DFT results

Within HISS, the Si dangling bond backed by N_2O, with added Br, in the interface region of Si$_{4}$O$_{5}$N$_{2}$ on a Si(001) substrate (1.9 Å into the amorphous Si4O5N2 from interface 1) (remark: one site in one model; the site was built around H, so may be tight; a lower structure may be missing; not checked against measurements) is found to have a binding energy (positive if bound) relative to a free Br atom (charge 0 before and after) of 3.61 eV, a binding energy (positive if bound) relative to a free Br atom (Fermi level at the VBM of Si) of 2.32 eV, a binding energy (positive if bound) relative to a free Br atom (Fermi level at mid-gap of Si) of 3.02 eV and a binding energy (positive if bound) relative to a free Br atom (Fermi level at the CBM of Si) of 3.61 eV. Within DFT-r2SCAN, a •C≡Si3 center with Br added close to the SiO$_{2}$/4H-SiC{0001} interface (0.9 Å into the 4H-SiC from interface 2, the C face, (000-1), of 4H-SiC against SiO2) (remark: one site in one model; the site was built around H, so may be tight; a lower structure may be missing; its depth differs with its charge; not checked against measurements) is found to have a binding energy (positive if bound) relative to a free Br atom (charge 0 before and after) of 1.48 eV, a binding energy (positive if bound) relative to a free Br atom (Fermi level at the VBM of 4H-SiC) of 1.48 eV, a binding energy (positive if bound) relative to a free Br atom (Fermi level at mid-gap of 4H-SiC) of 1.48 eV and a binding energy (positive if bound) relative to a free Br atom (Fermi level at the CBM of 4H-SiC) of 0.33 eV. Within DFT-r2SCAN, a Si dangling bond (backed by three O) with added Br near the interface of SiO2 on Si0.75Ge0.25(110) strained to Si (4.3 Å into the amorphous SiO2 from interface 2) (remark: one site in one model; the site was built around H, so may be tight; a lower structure may be missing; not checked against measurements) is found to have a binding energy (positive if bound) relative to a free Br atom (charge 0 before and after) of 3.96 eV, a binding energy (positive if bound) relative to a free Br atom (Fermi level at the VBM of Si0.75Ge0.25) of 3.67 eV, a binding energy (positive if bound) relative to a free Br atom (Fermi level at mid-gap of Si0.75Ge0.25) of 3.94 eV and a binding energy (positive if bound) relative to a free Br atom (Fermi level at the CBM of Si0.75Ge0.25) of 3.96 eV.